At the r2SCAN level, the Rb-Sn compound Rb₃Sn₄ in #71 shows a bulk modulus B_0 of 17 GPa.
According to DD-r2SCANH with spin-orbit coupling, barium niobium gallium silicate in #150 has a smallest vertical gap relative to the band gap E_g, both from DD-r2SCANH of 0.10 eV.
At the r2SCAN level, the (101) face of magnesium mercury telluride MgHg₄Te₅ in #119 shows a surface energy of 0.23 J/m2.
According to HSE06, lithium orthothiophosphate in #31 has a calculated bandgap of 3.93 eV.